- Cu2HgPbS4 (space group I-42m): rev-vdW-DF2 (remark: doubtful: it includes the strain energy of another functional's geometry) formation energy -0.28 eV per atom
- Cd1 Hg1 Mg4 Se8 Sn2 (space group Pm): LDA (remark: doubtful: it includes the strain energy of another functional's geometry) formation energy -0.76 eV per atom